[r2SCAN] monoclinic RhMgCa2O6 (#14): electron effective mass = 1.00 electron masses
[r2SCAN+rVV10] orthorhombic C4H4CuO6 (#18): electron effective mass = 26.00 electron masses
[r2SCAN] tetragonal CuPbF4 (#140): electron effective mass = 5.00 electron masses
[r2SCAN+U] monoclinic VHf2Ba3O9 (#12): electron effective mass = 2.50 electron masses
[r2SCAN] cubic IrHfLiSi (#216): electron effective mass = 0.50 electron masses
[r2SCAN+rVV10] Zn2In2Se5 (R3m): electron effective mass = 0.09 electron masses
[r2SCAN] monoclinic lead(II) selenite (#14): electron effective mass = 1.70 electron masses
[r2SCAN] Li3Er2YSe6 (C2/m): electron effective mass = 0.45 electron masses